DFT results

| crystal | space group | system | method | result | expt. |
|---|---|---|---|---|---|
| 3R-gallium selenide | - | As on the Se site (As<sub>Se</sub>) (site 2 of 2), on 1 of 14 sublattice sites | PET-OMat-S+D3(BJ) (machine-learned potential) | substitution energy 1.25 eV | - |
| MoTiS<sub>4</sub> | P-6m2 | neutral S vacancy (V<sub>S</sub>) (next to 3 Mo), 24-atom simulation cell | r²SCAN+rVV10 | average DOS within approximately ±0.4 eV of the Fermi level 0.275 states/eV per atom | - |
| ordered Ge<sub>0.5</sub>Si<sub>0.5</sub>O<sub>2</sub> | C222<sub>1</sub> | - | HSE06@PBE | computed E<sub>gap</sub> 6.09 eV | - |
| Si<sub>2</sub>CGe | R3m | - | DFT (r2SCAN) | average DOS within approximately ±0.2 eV of the Fermi level 0.202 states/eV per atom; average band velocity magnitude at E<sub>F</sub> 7.958 10⁵ m/s | - |
| 1T-HfS2 | P-3m1 | - | optB88-vdW | computed max. energy gap near E<sub>F</sub> 1.032 eV; computed E<sub>gap</sub> (HOMO-LUMO) 1.032 eV | band gap 2.0 eV (indirect) |
| LiAlO2 | P41212 | (001) surface, 4.7 Å film | HSE06@PBE | VBM depth below vacuum 7.36 eV | - |
| ordered CdS<sub>0.2</sub>Se<sub>0.8</sub> | Imm2 | neutral Cd vacancy (V<sub>Cd</sub>) (next to 4 Se), 30-site supercell, all Δμ = 0 relative to the elemental phases | DFT-PBE | energy of formation 3.37 eV | - |
| BiSbS3 | R3m | - | rev-vdW-DF2 | ΔE<sub>f</sub> -0.41 eV/atom | - |